DFT results

Calculations on a neutral vacant Si site (Va_Si) (10-fold site) in Ta5Si3 in Fmmm (32-atom cell) with DFT (LDA) yield an electronic density of states near the Fermi level (within about 0.4 eV) of 0.380 states/eV per atom.